Simulation summary

At the PBEsol on r2SCAN+rVV10 geometries level, a ferroelectric o-phase (Pca21) Hf0.5Zr0.5O2 (001) layer between two grounded Mo (110) contacts (8 cation planes thick, ordered alloy, bcc Mo strained to fit the film, abrupt single-domain model, polarization counted from cubic fluorite, with 1/2 O added and 1/2 H added for each outermost cation at its top interface, polarized away from the top interface) (remark: not checked against measurements) shows an electron barrier shift ΔΦe at the upper interface (nonstoichiometric minus stoichiometric) of 0.15 eV.